formula; case; functional; remark; result
clean W(110) surface; reaction Mo(C6H6)2 → Mo(C6H6)* + C6H6*, 1.13 nm² cell; RPBE//r2SCAN+rVV10; "r2SCAN+rVV10 missed its lab check on barriers; a higher saddle may lie on the way; crowded by its periodic images; the adsorbed molecule has a nearly broken bond"; activation barrier from the adsorbed state 1.17 eV
Si(110), with one H on each top Si atom; reaction Si2H6 → SiH2(SiH3)* + H* (opening one of the surface's Si-Si bonds), 1.25 nm² cell; HSE06-D3(BJ)//r2SCAN+rVV10; r2SCAN+rVV10 missed its lab check on barriers; "activation barrier from the adsorbed state 2.50 eV; transition-state energy relative to the separated reactants 2.16 eV"
amorphous InGaZnO4 with a surface OH concentration of 6.9 per nm²; "reaction O-H* + O-SiCl3* → (O)2SiCl2* + HCl (later ligand exchange; following O-H* + SiCl4 → O-SiCl3* + HCl; the grafted Si is bonded to one O of the surface), 1.16 nm² cell"; HSE06-D3(BJ)//r2SCAN+rVV10; "r2SCAN+rVV10 missed its lab check on barriers; may be largely strain; one patch of a glass that a learned potential made"; "barrier height 0.54 eV; reverse reaction barrier relative to the adsorbed product state 0.83 eV"
clean Co(0001) surface; "reaction AcOH → OAc* + H* (by O-H scission; AcOH = acetic acid), 0.84 nm² cell"; r2SCAN+rVV10; this method missed its lab check on barriers; "activation barrier from the adsorbed state 0.25 eV; transition-state energy relative to the separated reactants -0.61 eV"
amorphous SiO2 surface with 4.1 OH groups per square nanometer; reaction O-H* + Si2H6 → O-SiH2(SiH3)* + H2 (first ligand exchange), 1.45 nm² cell; HSE06-D3(BJ)//r2SCAN+rVV10 with a ωB97M-V cluster correction; "r2SCAN+rVV10 missed its lab check on barriers; one patch of a glass that a learned potential made"; "activation energy from the adsorbed state 1.84 eV; transition-state energy relative to the separated reactants 1.21 eV; reverse barrier height measured from the adsorbed product state 2.34 eV; overall barrier for reaction and desorption, taken as the largest uphill energy difference from any earlier to any later state 1.84 eV"
α-Al2O3(0001), hydroxylated, 15.3 bridging OH groups/nm²; "reaction O-H* + (O)2AlMe* → (O)3Al* + CH4 (later ligand exchange; following O-H* + AlMe3 → O-AlMe2* + CH4 and then O-H* + O-AlMe2* → (O)2AlMe* + CH4; the grafted Al is bonded to one Al, two O and one OH of the surface), 1.37 nm² cell"; rev-vdW-DF2//r2SCAN+rVV10; r2SCAN+rVV10 missed its lab check on barriers; barrier height 1.99 eV
β-phase ZrF4(100); ligand transfer F* + SiHCl(CH3)2 → Cl* + SiHF(CH3)2, which hands Cl to a top Zr atom (originally bonded to 6 F), 1.54 nm² cell; r2SCAN+rVV10; this method missed its lab check on barriers; "activation energy from the adsorbed state 0.87 eV; transition-state energy relative to the separated reactants -0.07 eV; activation energy of the reverse reaction, measured from the adsorbed products 0.90 eV; effective barrier including desorption, defined as the largest rise from any state to a later state 0.87 eV"
amorphous Si3N4 with 4.3 NH2 and 4.3 NH per nm²; "reaction [C4H10N]H* + RuO4 → [C4H10N]ORuO2(OH)* at a full inhibitor layer of butylamine (bound by BuNH2 → C4H11N*; 1.7 per nm²), 1.16 nm² cell"; HSE06-D3(BJ)//r2SCAN+rVV10; "not checked against measurements; its edge-sharing tetrahedra may be unusually reactive; its electronic state is in doubt; one patch of a glass that a learned potential made; the adsorbed precursor is ionized, so this holds only at about one per cell; the slab has a lower form"; activation barrier from the adsorbed state 1.04 eV
H-covered Si(001)-2×1, with its top layer of Ge; "reaction H* + H* → H2(g) (recombinative desorption; both atoms leave one Ge atom) with both atoms from the first of two neighbouring top atoms that aren't dimerised (GeH-H and GeH-H), 2.36 nm² cell"; rev-vdW-DF2//r2SCAN+rVV10; r2SCAN+rVV10 missed its lab check on barriers; "barrier height 1.53 eV; reverse reaction barrier relative to the adsorbed product state 0.63 eV"
clean Cu(111) surface; reaction Si2Cl6 → Si2Cl5* + Cl*, 0.88 nm² cell; optB88-vdW//r2SCAN+rVV10; "r2SCAN+rVV10 missed its lab check on barriers; a lower, reacted state exists"; activation barrier from the adsorbed state 0.81 eV
OH-terminated amorphous TiO2 (4.1 OH nm⁻²); reaction O-H* + SiMe3(NMe2) → O-SiMe3* + HNMe2 (SiMe3(NMe2) = (dimethylamino)trimethylsilane), 1.46 nm² cell; rev-vdW-DF2//r2SCAN+rVV10; "r2SCAN+rVV10 missed its lab check on barriers; one patch of a glass that a learned potential made"; "activation barrier from the adsorbed state 0.26 eV; transition-state energy relative to the separated reactants -0.74 eV"
clean AlN(11-20); reaction Ge (adatom) + Al (top layer) → Ge (top layer) + Al (adatom) (an adatom's exchange into the top layer), 1.07 nm² cell; RPBE//r2SCAN+rVV10; "not checked against measurements; a higher saddle may lie on the way"; "barrier height 2.50 eV; barrier for the reverse reaction 1.35 eV"
a-HfO2 with 6.7 F/nm²; ligand transfer F* + SiBr4 → Br* + SiFBr3, which hands Br to a top Hf atom (originally bonded to 5 F and 1 O), 1.19 nm² cell; rev-vdW-DF2//r2SCAN+rVV10; "r2SCAN+rVV10 missed its lab check on barriers; a higher saddle may lie on the way; one patch of a glass that a learned potential made; the barrier may be largely the molecule's release from another site; the surface is metastable, as it has a lower form"; "activation energy from the adsorbed state 0.85 eV; transition-state energy relative to the separated reactants 0.25 eV; activation energy of the reverse reaction, measured from the adsorbed products 0.90 eV; effective barrier including desorption, defined as the largest rise from any state to a later state 0.85 eV"
pristine TiN(100); "reaction Mo(cht)(CO)3 → C10H7MoO3* + H* (by C-H scission, on the surface's metal atoms; Mo(cht)(CO)3 = tricarbonyl(cycloheptatriene)molybdenum), 1.16 nm² cell"; rev-vdW-DF2//r2SCAN+rVV10; "r2SCAN+rVV10 missed its lab check on barriers; the adsorbed molecule has a nearly broken bond"; activation barrier from the adsorbed state 1.69 eV
otherwise unpassivated GaAs(110) surface; "reaction Ga(CH3)2* → GaCH3* + CH3* (decomposition of an adsorbed fragment; the group's CH3 moves to a surface Ga atom that is bonded to its site, and its Ga atom bonds to a surface As atom that is two bonds from its site) at two bonded surface atoms (Ga-CH3 and As-Ga(CH3)2), 1.35 nm² cell"; HSE06-D3(BJ)//r2SCAN+rVV10; "r2SCAN+rVV10 missed its lab check on barriers; a lower path may exist"; "barrier height 0.71 eV; barrier for the reverse reaction 0.46 eV"
Mo(110)-(2×1)-O (0.5 ML, threefold hollow sites); reaction aniline → C6H6N* + H* (by C-H scission, with the H going to the surface's O), 1.12 nm² cell; optB88-vdW//r2SCAN+rVV10; r2SCAN+rVV10 missed its lab check on barriers; "activation barrier from the adsorbed state 1.23 eV; transition-state energy relative to the separated reactants -0.13 eV"
clean Ru(0001); reaction Cu(acac)2 → Cu(acac)* + acac* (dissociative adsorption), 1.01 nm² cell; rev-vdW-DF2//r2SCAN+rVV10; "r2SCAN+rVV10 missed its lab check on barriers; a higher saddle may lie on the way; a lower path may exist; crowded by its periodic images; the saddle covers only a later part of the step; the saddle covers only part of the step"; "activation barrier from the start of the path 0.21 eV; transition-state energy relative to the separated reactants -2.84 eV; barrier for the reverse reaction 0.27 eV; overall energy barrier (largest rise from any state to a later one) 0.21 eV"
hydroxylated wurtzite ZnO(10-10), with 3.0 terminal OH, 3.0 bridging OH and 3.0 H2O per nm²; reaction O-H* + Hf(NEtMe)4 → O-Hf(NEtMe)3* + HNEtMe (first ligand exchange), 1.34 nm² cell; HSE06-D3(BJ)//r2SCAN+rVV10; "r2SCAN+rVV10 missed its lab check on barriers; a barrierless path may exist"; "activation energy from the adsorbed state 0.03 eV; transition-state energy relative to the separated reactants -1.38 eV; reverse reaction barrier relative to the adsorbed product state 0.20 eV"
otherwise H-covered Ge(001)-2×1; reaction Si2H6(g) → SiH3* + SiH3* (dissociative adsorption) at the two atoms of one dimer (bare Ge and bare Ge), 2.56 nm² cell; rev-vdW-DF2//r2SCAN+rVV10; r2SCAN+rVV10 missed its lab check on barriers; "activation energy from the adsorbed state 0.38 eV; transition-state energy relative to the separated reactants -0.02 eV; barrier for the reverse reaction 1.72 eV; overall energy barrier (largest rise from any state to a later one) 0.38 eV"
otherwise H-saturated 4H-SiC(11-20); "reaction PH3(g) → PH2* + H* (dissociative adsorption; PH2 goes to the Si atom and H to the C atom) at two bonded surface atoms (bare Si and bare C), 1.07 nm² cell"; HSE06-D3(BJ)//r2SCAN+rVV10; r2SCAN+rVV10 missed its lab check on barriers; "activation energy from the adsorbed state 0.60 eV; transition-state energy relative to the separated reactants -0.48 eV; barrier for the reverse reaction 2.77 eV"
clean Ag(111) surface; etch step NF3(g) → F (on 3 Ag) + NF2 (near the surface, with no covalent bond to it) (NF3 breaking its N-F bond), 1.15 nm² cell; r2SCAN+rVV10; "not checked against measurements; a structure isn't fully relaxed; the path was followed in a higher electronic state"; "activation energy from the adsorbed state 0.20 eV; transition-state energy relative to the separated reactants -0.01 eV; reverse activation barrier, E_a,rev 1.41 eV; overall barrier (largest rise from any state to a later one) 0.20 eV"
surface-fluorinated β-Ga2O3(010), 11.6 F nm⁻²; ligand transfer F* + HCOOH → HCOO* + HF, which hands HCOO to a top Ga atom (originally bonded to 3 F and 2 O), 1.37 nm² cell; RPBE//r2SCAN+rVV10; "r2SCAN+rVV10 missed its lab check on barriers; a lower path may exist; the barrier may be largely the molecule's release from another site; the saddle may be that of another motion; the surface is metastable, as it has a lower form"; "activation energy from the adsorbed state 0.99 eV; transition-state energy relative to the separated reactants 0.35 eV; activation energy of the reverse reaction, measured from the adsorbed products 0.83 eV"
hydroxylated monoclinic ZrO2(-111), with 4.5 bridging OH per nm²; reaction O-H* + RuCpEt(CO)2 → O-RuEt(CO)2* + CpH (RuCpEt(CO)2 = dicarbonyl(cyclopentadienyl)(ethyl)ruthenium), 1.33 nm² cell; optB88-vdW//r2SCAN+rVV10; r2SCAN+rVV10 missed its lab check on barriers; "activation barrier from the adsorbed state 1.14 eV; transition-state energy relative to the separated reactants 0.19 eV"
amorphous MoO3 with 4.1 OH per nm² (a model of molybdenum's native oxide); reaction O-H* + HfCpCl3 → O-Hf(C5H5)Cl2* + HCl (HfCpCl3 = trichloro(cyclopentadienyl)hafnium), 1.46 nm² cell; rev-vdW-DF2//r2SCAN+rVV10; "r2SCAN+rVV10 missed its lab check on barriers; one patch of a glass that a learned potential made"; "activation barrier from the adsorbed state 0.55 eV; transition-state energy relative to the separated reactants -0.40 eV"